DFT results

Crystal	Case	Functional	Length of the new silicon–oxygen bond in the reaction product [angstrom]
α-cristobalite SiO2(101) with 4.9 single silanols per nm²	reaction O-H* + SiMe(OMe)3 + H2O → O-SiMe(OMe)2* + MeOH + H2O (first ligand exchange), 1.63 nm² cell	r2SCAN+rVV10	1.64